Crystal & Theory & Enthalpy of formation [eV per atom] & observed \\
\hline
orthorhombic RhSi & PBEsol & -0.89 & RhSi (P213): formation enthalpy -122.17 kJ/mol \\